First-principles data

| crystal | space group | method | result |
|---|---|---|---|
| ZnNb5S12(10-2) surface | P2/c | r2SCAN+rVV10 | surface energy γ 0.36 J/m^2 |
| Ba2CdS2F2 | P4_2/nmc | r²SCAN | density 4.98 g/cm³; energy relative to the most stable decomposition products 17 meV atom⁻¹; cohesive energy (E_coh) 4.54 eV atom⁻¹ |
| Li4TiO4 | Cmcm | r2SCAN+rVV10 | calculated direct band gap 5.21 eV |
| CaY2S2F4 | I4/mmm | r²SCAN | net spin moment 0.00 μB per atom |
| CsPtGa4Ge2 | P4/mmm | r²SCAN | net spin moment 0.00 μB per atom |
| BiZn2Ta3O12 | P-42_1m | HSE06 | calculated E_g 2.83 eV |
| KGdHfO4 | P-42_1m | r²SCAN | γ (most stable face and termination) 0.30 J/m^2 |
| PrPdSb | P6_3/mmc | r²SCAN | shear modulus 35 GPa; Young's modulus 94 GPa |